With DFT-r2SCAN, we obtain for the Sb_Al× defect (site 1 of 3) in Al3SbP2 (space group #9) (36-atom supercell, elemental reference states) a formation enthalpy of 2.82 eV. With DFT (LDA), we obtain for a sheet of BAs (space group P63/mmc) (1 layer) an IP of 5.10 eV. With DFT-PBE, we obtain for a neutral H interstitial in willemite-II Si3N4 (space group I-43d) (28-atom cell, N-rich) a formation enthalpy of 3.20 eV. Calculations on the Ru_Al defect (site 5 of 6) in Al6P2AsSb3 (space group #25) (substitution level 1/24) with DFT-r2SCAN yield a lattice parameter a of 4.112 Å, a lattice parameter b of 4.122 Å, a unit-cell edge length c of 17.70 Å, a mean dopant-site bond length (CN = 4) of 2.554 Å and a volume change per atom of -0.426 %. With DFT-PBE, we obtain for a (10-11)-oriented surface of gallium germanide (Ga3Ge2) (space group #166) (slab thickness = 10.5 Å) a mean NN distance of 2.692 Å, an extent of the slab's atomic coordinates along the surface normal of 8.697 Å and a minimum interatomic distance of 2.605 Å. Calculations on a two-dimensional (2D) nanosheet of MoSeTe (space group #186) (3-layer-thick film) with rev-vdW-DF2 yield a mean NN distance of 2.610 Å, a thickness d from the bottommost to the topmost atom of 17.03 Å and an average spacing between adjacent layers of 6.769 Å. Calculations on GaAl2B5N8 (space group #6) with PET-OMAD-S (machine-learned potential) yield a volume per atom of 7.7 Å3/atom. Calculations on the (110) surface of Cd2SSe (space group P4/mmm) (11.1 Å film) with r2SCAN+rVV10 (remark: doubtful: it includes the strain energy of another functional's geometry) yield a surface energy γ of 0.47 J/m2. With DFT-PBEsol, we obtain for the Al_In× defect in ordered In0.5GaAl0.5O3 (space group #146) (40-atom supercell, elemental reference states) a formation enthalpy of -3.37 eV. With DFT-r2SCAN, we obtain for a (110)-oriented surface of NaCl-type RbBr (slab thickness = 4.8 Å) (remark: doubtful: it includes the strain energy of another functional's geometry) a surface energy γ of 0.21 J/m2. With PBE+D3, we obtain for the v_Zn× defect in MgZnSiO4 (space group #74) (28-atom supercell) a theoretical largest E_g near the Fermi energy of 3.569 eV and a theoretical energy of the lowest unoccupied state relative to the highest occupied state of 0.000 eV. With DFT (LDA), we obtain for ordered Cd0.5Zn0.5Se (space group #160) a lattice parameter a of 4.082 Å, a unit-cell edge length c of 20.21 Å, a ρ of 5.735 g/cm3, a mean NN distance of 2.461 Å and a minimum interatomic distance of 2.405 Å. With DFT-PBEsol, we obtain for the (100) surface of CaCoNiAs2 (space group I-4m2) (8.0 Å film) a mean NN distance of 2.394 Å, an extent of the slab's atomic coordinates along the surface normal of 6.698 Å and a minimum interatomic distance of 2.228 Å. Calculations on HfGeSi4N8 (space group I-4) with DFT (LDA) (remark: doubtful: it includes the strain energy of another functional's geometry) yield an energy of mixing ΔE_mix (reference states: GeSi2N4 and HfSi2N4, both in space group I-42d) of 78.78 meV atom⁻¹. Calculations on the O_i× defect in ordered Ge1.5Si1.5N4 (space group #146) (28-atom supercell) with PBE0 yield a theoretical largest E_g near the Fermi energy of 4.754 eV and a theoretical energy of the lowest unoccupied state relative to the highest occupied state of 4.754 eV. Calculations on a (100)-oriented surface of N-melilite (Y2Si3N4O3) (slab thickness = 7.6 Å) with DFT-r2SCAN (remark: doubtful: it includes the strain energy of another functional's geometry) yield a surface energy γ of 2.73 J/m2. Calculations on a (10-10)-oriented surface of chromium manganese telluride (CrMn3Te4) (space group #164) (slab thickness = 7.1 Å) with DFT-PBE (remark: not the ground state; doubtful: it includes the strain energy of another functional's geometry) yield a surface energy γ of 0.36 J/m2. Calculations on the (010) surface of β-Ga2Se3 (space group Cc) (11.7 Å film) with HSE06@PBE yield a theoretical E_g of 2.15 eV. In the lab, bulk Ga2Se3 (β, Cc) shows a band gap of 1.96 eV (300 K, indirect, electroabsorption). Calculations on ordered Ga0.5In0.5ScO3 (space group #146) with DFT-PBEsol yield a ρ of 5.382 g/cm3, a mean NN distance of 2.021 Å, a lattice parameter a of 5.289 Å, a unit-cell edge length c of 14.15 Å, an average distance between In and its 6 nearest neighbours of 2.196 Å and an average distance between Sc and its 6 nearest neighbours of 2.121 Å. Calculations on the C_i× defect in vanadium hydride (V2H) (space group #141) (24-atom supercell) with DFT-r2SCAN yield a density of states within about 0.4 eV of the Fermi energy of 0.525 states/eV per atom. Calculations on ordered In0.5Ga0.5Se0.5Te0.5 (space group #160) with PBE+D3(BJ) yield a m_e* of 0.07 m₀. With DFT-PBE, we obtain for a (010)-oriented surface of calcium vanadium oxide (CaV2O6) (space group #12) (slab thickness = 7.3 Å) an EA of 4.32 eV. With DFT-PBE, we obtain for the (11-20) surface of Sc4InGa (space group P-6m2) (9.9 Å film) a mean NN distance of 2.921 Å, an extent of the slab's atomic coordinates along the surface normal of 7.844 Å and a minimum interatomic distance of 2.812 Å. With DFT-r2SCAN, we obtain for the O_N defect in Li4NH (space group #88) (substitution level 1/10) a lattice parameter a of 4.827 Å, a unit-cell edge length c of 9.816 Å, a mean dopant-site bond length (CN = 8) of 2.064 Å and a volume change per atom of -0.374 %. Calculations on a two-dimensional (2D) nanosheet of barium zirconium telluride (BaZrTe6) (space group #38) (2-layer-thick film) with PBE+D3(BJ) yield a mean NN distance of 3.089 Å, a thickness d from the bottommost to the topmost atom of 22.54 Å and an average spacing between adjacent layers of 13.01 Å. With MACE-MPA-0 (machine-learned potential), we obtain for manganese nickel silicide (Mn2NiSi) (space group #119) a volume per atom of 11.3 Å3/atom. Calculations on the (11-20) surface of MgSnN2 (space group P-6m2) (3.7 Å film) with WC yield a surface energy γ of 1.16 J/m2. With PET-OMAD-S (machine-learned potential), we obtain for the v_N× defect in titanium nitride (TiN) (32-atom supercell, N-rich conditions) a formation enthalpy of 2.83 eV. With HSEsol, we obtain for spinel ZnSc2O4 a theoretical E_g of 4.71 eV. Calculations on ordered Cs0.5Rb0.5H (space group #123) with DFT-PBEsol yield a ρ of 3.193 g/cm3, a mean NN distance of 3.057 Å, an average distance between Rb and its 6 nearest neighbours of 3.060 Å and an average distance between Cs and its 6 nearest neighbours of 3.060 Å. Calculations on a (0001)-oriented surface of Ru (slab thickness = 10.7 Å) with DFT (LDA) yield a work function φ of 5.33 eV. In the lab, it shows a work function of 5.4 eV (hcp, single crystal, (0001) face). With DFT-r2SCAN, we obtain for a (11-20)-oriented surface of LiCuClBr (space group #156) (slab thickness = 7.8 Å) an IP of 5.40 eV.